RPBE//r2SCAN+rVV10 run on clean InP(110) surface after uptake of 2.7 F atoms/nm², removal of one surface atom as InF(g), 1.47 nm² cell (remark: not checked against measurements; a rebuilt layer, which a real surface needn't reach; an upper bound) finished: removal energy at the easiest site found, with any ligands taken from the surface = 1.62 eV
DD-r2SCAN run on sapphire (aluminum oxide), Hf_Al-H_i complex, in its lowest form at each charge (remark: the pair may not be bound; not checked against measurements) finished: minimum principal component of the elastic dipole tensor, charge state +2, Fermi level at the valence band maximum (positive for expansion) = 14.8 eV, intermediate principal value of the elastic dipole tensor (positive = expansive) for charge state +2, Fermi level at the VBM = 22.3 eV, maximum principal elastic dipole, charge +2, EF − E_VBM = 0 (positive for expansion) = 44.8 eV
PBE0-D4//rev-vdW-DF2 run on gaseous ZrC10H27N3Si in the saturated vapor over solid Zr2(C6H15NSi)2(NMe2)4 (C6H15NSi has SMILES CC(C)(C)[Si](C)(C)[N-2]), molecular crystal, space group P21/c, 2 formula units per primitive cell (remark: the same calculation in rev-vdW-DF2 missed its lab check on differences between like compounds; melting and decomposition are ignored; this method overstates metal-organics' vapor pressures, on average over tenfold) finished: equilibrium mole fraction at the temperature corresponding to a vapor pressure of 1 mmHg = 3e-29
r2SCAN-D4//ωB97X-D3(BJ) run on gas-phase oxidative addition Cu(hfac) + HCl → CuH(hfac)Cl, hfac: hexafluoroacetylacetonate (remark: the same calculation in ωB97M-V missed its lab check on transition metals' reaction enthalpies; a species has a lower, rearranged form; a species is a high-lying triplet, not what would really form) finished: heat of reaction ΔH at 298 K = 78.2 kJ mol⁻¹
LAK on r2SCAN geometries run on amorphous GaZnO_x (Ga/Zn = 5/1), Ga atom (with a share of the trapped electrons; neighbours O at 1.84, 1.92 and 1.98 Å; nearest metal Ga at 2.40 Å; 1.66 Å from the defect) at an O vacancy holding one H (charge -1; as H on metal; the missing O was bonded to 3 Ga; nearest metals Ga at 1.6 Å, Ga at 1.7 Å, Ga at 2.1 Å, Ga at 3.2 Å and Ga at 3.6 Å) (remark: such values missed their lab check; a learned potential made the glass; metals trap two of the electrons) finished: ⁷¹Ga NMR quadrupolar coupling parameter C_Q = -28.9 MHz, EFG tensor asymmetry = 0.62
r2SCAN+rVV10//rev-vdW-DF2 run on reaction Co(acac)* + H* → Co* + Hacac* on Co/Si-terminated CoSi2(110), Hacac: acetylacetone (enol), acac: acetylacetonate (remark: this method puts whole depositions too far uphill) finished: ΔrE for separately adsorbed species = -0.23 eV
RPBE//r2SCAN+rVV10 run on GaSb (110) surface, otherwise clean, reaction H2(g) + CH3* → H* + CH4(g) (exchange with a surface group; the molecule's H atom bonds to the surface group's C atom, and the rest of the molecule stays on the surface) at a surface Ga atom, a neighbouring Sb bears H, 1.58 nm² cell (remark: not checked against measurements) finished: adsorption energy before reaction, E(adsorbed) − E(separated) = 0.06 eV, reaction energy from separated reactants to separated products = -0.28 eV, reaction energy at the most stable site found, from separated reactants to separated products = -0.52 eV, energy of the adsorbed products relative to the separated reactants, before desorption = -0.16 eV, desorption energy of the gaseous product = -0.12 eV
PBEsol at r2SCAN's lattice run on wurtzite gallium nitride (P63mc, hexagonal), Al_Ga defect, charge 0, C3v symmetry finished: mean separation of the defect's aluminum atom from 4 neighbouring nitrogen atoms = 1.902 Å
r2SCAN ΔSCF run on hexagonal lanthana, Al_La-V_La complex, charge -3, atom: O with 1 Al at 1.78 Å and 3 La at 2.45 to 3.06 Å, 1.8 Å from the defect (remark: such values missed their lab check) finished: O 1s XPS chemical shift vs. the equivalent site in the defect-free crystal = -0.14 eV, O 1s binding energy minus its site-averaged value in the defect-free lattice = 0.00 eV, initial-state contribution to the O 1s core-level shift relative to the same site in the perfect crystal = -0.51 eV, final-state term of the O 1s CLS (referenced to the equivalent site in the defect-free bulk) = 0.37 eV
HSE06-D3(BJ)//r2SCAN+rVV10 run on (0001) β-Si3N4 bearing 6.0 Si-H bonds and 6.0 NH groups per nm², etch step (*N)2(*NH)SiH + HF(g) + H2O(g) → (*N)2SiHF···*NH2 + H2O(g) (HF adding across the Si-N back bond (to *NH), with H2O as the proton's relay), 1.50 nm² cell (remark: not checked against measurements) finished: ΔE_ads of the co-adsorbed reactant pair (negative if favorable) = -0.96 eV, reaction energy from separated reactants to separated products = 0.08 eV, reaction energy before product desorption (relative to isolated reactants) = -0.26 eV, desorption energy of the gas-phase product = 0.35 eV
ωB97X-D3(BJ) run on the gas-phase protolysis Ta((CH3)3CN)(N(CH3)2)3 + N2H4 → Ta((CH3)3CN)(N(CH3)2)2(NH2NH) + HN(CH3)2 finished: Ta–N interatomic distance for the bond that reacts in the first reactant = 2.00 Å, Mayer bond order (MBO) of the reactive Ta–N bond in the first reactant = 1.06, q(Ta) (Hirshfeld, reactant 1) = 0.67 e, internuclear distance of the reacting H–N bond in the second reactant = 1.02 Å, MBO of the reacting H–N bond in reactant 2 = 0.99
HSE06 run on H interstitial close to the Ge(111)/GeO2 interface, 2.2 Å into the amorphous GeO2 from interface 1, bonded to 1 O at charge +1, bonded to 1 O at charge -1 (remark: one site in one model; a metastable level; includes a wider rearrangement of the stack; the H stays a proton, with its electrons on the stack's own atoms; this method missed its lab check) finished: Et − Ev (0/-1), Ge = 0.48 eV, EC − Et (0/-1, Ge) = 0.18 eV, thermodynamic transition level ε(0/-1) relative to the valence band maximum of amorphous GeO2 = 3.85 eV, thermodynamic transition level (0/-1), energy below the conduction band minimum of amorphous GeO2 = 1.34 eV
HSE06 run on zinc-blende boron nitride, Cr_B defect, charge +1, spin 1, about Td symmetry, nucleus: B with 4 N at 1.56 to 1.57 Å, 4.43 Å from the atom with the most spin, mean of 12 alike finished: ¹¹B nuclear quadrupole coupling eQV_zz/h = 0.17 MHz, Voronoi spin population of the atom = 0.000 electrons
DD-RSH-CAM run on alpha-As2Te3 (C2/m), Co on As's site, on the 4i site with 6 Te neighbours at a mean 2.88 Å (remark: a further charge may be stable; this method missed its lab check) finished: highest thermodynamically stable charge state = 0.00 e, lowest stable charge state = -1 e
HSE06 run on cubic gallium arsenide, F_As defect, net spin 0 μB at charge +2 and 1 μB at charge +1 (remark: one charge is never the lowest (negative U)) finished: (2+/+) thermodynamic transition level above the valence band edge = 0.79 eV, (2+/+) thermodynamic transition level below the conduction band edge = 0.56 eV
r²SCAN run on amorphous InZnO_x (In/Zn = 1/3), In atom (bonded to 5 O; 3.33 Å from the defect) (the lower in coupling of 2 such) at an O vacancy holding two H (charge 0; as two H on metals; the missing O was bonded to 1 In and 3 Zn; nearest metals In at 2.0 Å, Zn at 2.1 Å, Zn at 2.1 Å, Zn at 2.3 Å and In at 3.3 Å) (remark: such values missed their lab check, which had only other elements; a learned potential made the glass) finished: indium-115 quadrupolar coupling C_Q = 105 MHz, EFG tensor asymmetry = 0.77
rev-vdW-DF2 run on a-SiO2 surface at a coverage of 4.1 OH/nm², band of the Si-O stretch of OH bonded to Si (the lower in wavenumber of 2 such; 2 modes per cell) at the reacting site after the step O-H* + SiMe3(OEt) → O-SiMe2(OEt)* + CH4, 1.5 nm² cell (remark: one small patch, and a learned potential made the glass; the product may have lower forms) finished: mean bond length ⟨r⟩ of the stretching bonds = 1.635 Å
r²SCAN run on missing O atom with added S near the Al2O3-on-As-terminated-In0.5Ga0.5As(001) interface, 1.0 Å into the amorphous Al2O3 from interface 1, the upper As-terminated (001) face of In0.5Ga0.5As against Al2O3 (remark: one site in one model; includes a wider rearrangement of the stack; not checked against measurements) finished: E_bind of S (isolated-atom reference, positive = stable against loss of the atom), same charge 0 with and without the atom = 4.26 eV, binding energy of S in the p-type limit (EF at the In0.5Ga0.5As VBM, free-atom reference, positive if bound) = 4.26 eV, S binding energy Eb (free-atom reference, positive if bound, EF at In0.5Ga0.5As midgap) = 4.26 eV, BE w.r.t. free S atom (positive = bound, EF at In0.5Ga0.5As CB edge) = 4.26 eV
r²SCAN run on amorphous In-Ga oxide (In:Ga = 1:5), O atom (bonded to 1 In and 3 Ga; 3.89 Å from the defect) at an O vacancy (charge 0; the missing O was bonded to 1 In and 2 Ga; nearest metals In at 1.8 Å, Ga at 1.8 Å, Ga at 3.0 Å, Ga at 3.1 Å and Ga at 3.5 Å) (remark: such values missed their lab check; a learned potential made the glass) finished: electric quadrupole coupling constant C_Q of the O-17 nucleus = -2.44 MHz, EFG tensor asymmetry = 0.28
HSE06 ΔSCF on r2SCAN geometries run on monoclinic HfO2 (P21/c), Mg on Hf's site next to Ti on Hf's site, charge -2, atom: Mg with 7 O at 2.07 to 2.49 Å, part of the defect (remark: such values missed their lab check, which had only other elements; the frozen core may make Mg's shifts 10 to 20% too large) finished: Mg 2p BE shift referenced to the magnesium-on-hafnium defect with charge -2 = 0.18 eV
r²SCAN run on F on O's site in amorphous In-Ga-Zn oxide (In:Ga:Zn = 2:3:1), charge -1, as a fluoride ion, with two electrons trapped near it, with F bonded to Ga at 2.05 Å, In at 2.27 Å, In at 2.35 Å (remark: a learned potential made the glass) finished: ω_max of the defect (harmonic, host fixed) = 331 cm^-1, net atomic charge of that F from Bader analysis = -0.81 e
r²SCAN run on AlAs (F-43m), under a constant hydrostatic pressure of 4 GPa, in tension along [100], other stresses relaxed, stress and strain counted from the hydrostatic state finished: bond distance r_Al–As (bond with the largest elongation, ε_tensile = 0%) = 2.419 Å, bond distance r_Al–As (bond with the largest elongation, ε_tensile = 1%) = 2.421 Å, bond distance r_Al–As (bond with the largest elongation, ε_tensile = 2.5%) = 2.425 Å, bond distance r_Al–As (bond with the largest elongation, ε_tensile = 5%) = 2.433 Å, bond distance r_Al–As (bond with the largest elongation, ε_tensile = 7.5%) = 2.444 Å, bond distance r_Al–As (bond with the largest elongation, ε_tensile = 10%) = 2.455 Å
r2SCAN+rVV10 run on shorted FeCAP made of (001)-oriented Pca21 ZrO2 and Mo(110) electrodes, 8 cation planes thick, bcc Mo strained to fit the film, abrupt single-domain model, polarization counted from cubic fluorite, with 1/2 H added for each outermost cation at its top interface, polarized toward the top interface, planes counted from the interface that the polarization points away from (remark: not checked against measurements) finished: cation ⟨q_Bader⟩ in cation layer 1 = 2.45 e, cation ⟨q_Bader⟩ in cation layer 2 = 2.68 e, cation ⟨q_Bader⟩ in cation layer 3 = 2.68 e, cation ⟨q_Bader⟩ in cation layer 4 = 2.68 e, cation ⟨q_Bader⟩ in cation layer 5 = 2.68 e, cation ⟨q_Bader⟩ in cation layer 6 = 2.68 e
rev-vdW-DF2 run on Mo(110) (clean), band of the skeletal bend at C bonded to three C and Ru (mixed with the rock of CH3 bonded to C; the highest in wavenumber of 3 such; one mode per cell) at the reacting site after the step Ru(dmbd)(CO)3 → Ru(dmbd)(CO)2* + CO* (dmbd = 2,3-dimethylbutadiene), 1.1 nm² cell (remark: such values missed their lab check in r2SCAN+rVV10; the product may have lower forms) finished: vibrational frequency in the harmonic approximation = 582 cm^-1
r2SCAN+rVV10//rev-vdW-DF2 run on Al(N(CH3)2)3 adsorbed on Al/Ni-terminated NiAl(110) precovered with 3.0 (EtCp) per nm², 1.64 nm² cell (remark: the same calculation in rev-vdW-DF2 missed its lab check on clean surfaces; it may split as it lands) finished: adsorption energy (negative values indicate binding) = -0.90 eV
optB88-vdW//rev-vdW-DF2 run on Mo(C6H6)2 on tetragonal MoSi2(112), Si-terminated, precovered with N(CH3)2 (3.6 nm⁻²), 1.65 nm² cell (remark: the same calculation in rev-vdW-DF2 missed its lab check on clean surfaces) finished: adsorption energy (negative values indicate binding) = -0.94 eV, adsorption energy difference from the bare surface (positive if weaker) = 0.21 eV
LAK on r2SCAN geometries run on In2O3 (cubic, Ia-3) with a substitutional Ce content of 9.5×10²⁰/cm³ (3.12% of In lattice sites), periodic array of neutral dopants, site beside 6 O, at the undoped r2SCAN lattice, site symmetry 2, no spin-orbit coupling (remark: not checked against measurements; another form is close in energy, and other methods may prefer it; dopant states pin the Fermi level, so the carrier count is an estimate) finished: EF relative to the CB edge (undoped host, rigid bands, equal number of added electrons) = 0.668 eV, DOS at the Fermi level in the rigid-band approximation (undoped host, same electron density) = 8.9e+20 per eV per cm³
r2SCAN molecular dynamics run on uncovered MgO(100) substrate, one impact of a neutral 50 eV Ar atom, incident along the normal, aimed at a point 0.1 Å from the middle of the widest gap between the top atoms, on a line that passes 1.40 Å from O at the top and 1.45 Å from Mg at the top, slab at 0 K, depths below the host's highest atom, negative above it (remark: one trajectory, not a mean) finished: projectile depth in the 22.9 fs snapshot = -0.54 Å, projectile depth in the 30 fs snapshot = 0.08 Å, projectile depth in the 109.2 fs snapshot = 1.80 Å, projectile depth in the 213.6 fs snapshot = 1.12 Å, projectile depth in the 360.5 fs snapshot = -0.27 Å, projectile depth in the 486.5 fs snapshot = -0.14 Å
PBEsol run on scandium trialuminide (Pm-3m, cubic), randomly placed P atoms on Al sites, 2.9 per 100 lattice sites, or 4% of the Al sites finished: typical nearest-neighbor distance d(P–P) = 5.15 Å, typical dNN(P→Sc) = 2.73 Å, typical dNN(P→Al) = 2.82 Å, typical nearest-neighbor distance d(Sc–Sc) = 4.04 Å, typical dNN(Sc→Al) = 2.84 Å, typical nearest-neighbor distance d(Al–Al) = 2.85 Å
LAK on r2SCAN geometries run on amorphous GaZnO_x (Ga/Zn = 2/1), O atom (bonded to 2 Ga and 1 Zn; 3.09 Å from the defect) at an O vacancy holding two H (charge +2; as one H on metal and a hydroxyl; the missing O was bonded to 2 Ga and 1 Zn; nearest metals Ga at 1.7 Å, Zn at 2.0 Å, Ga at 2.5 Å, Zn at 2.9 Å and Ga at 3.1 Å) (remark: such values missed their lab check; a learned potential made the glass; includes a lasting rearrangement of the glass) finished: electric quadrupole coupling constant C_Q of the O-17 nucleus = 5.03 MHz
r2SCAN+rVV10 on rescaled rev-vdW-DF2 geometries run on F migration toward the Si/Ti-terminated (210) face of TiSi from just beneath it, axes b < c < a, 1.0 F atoms/nm², from its most stable site 2.15 to 4.3 Å deep to that up to 2.15 Å deep (remark: not checked against measurements; the saddle leads to a state with a displaced host atom; not the effective barrier, as the route passes a lower minimum that would trap the atom) finished: transition-state energy relative to the initial state, excluding zero-point energy = 0.70 eV
r²SCAN run on amorphous In-Ga oxide (In:Ga = 3:1), In atom (bonded to 5 O at 2.09 to 2.23 Å), defect-free, quenched sample 6 (remark: such values missed their lab check, which had only other elements; a learned potential made the glass) finished: indium-115 quadrupolar coupling C_Q = 171 MHz, EFG tensor asymmetry = 0.68